First-principles data

orthorhombic Co₃Ga₂Ge (Cmmm, orthorhombic) by r2SCAN meta-GGA => rms displacement u_rms of Ge along [100] at T = 298 K 0.072 Å, rms displacement of Ge along the b axis at 298 K 0.067 Å, square root of the c-axis mean-square displacement (MSD) of Ge at 298 K 0.065 Å